DFT results

Q: What does DD-RSH-CAM give for interstitial Mo in zinc-blende GaSb [F-43m]?
A: The nearest-neighbour Mo–Ga distance, charge state +2 is 2.73 angstrom, the nearest-neighbour Mo–Ga distance, charge state +1 is 2.61 angstrom and the nearest-neighbour Mo–Ga distance, charge state 0 is 2.61 angstrom.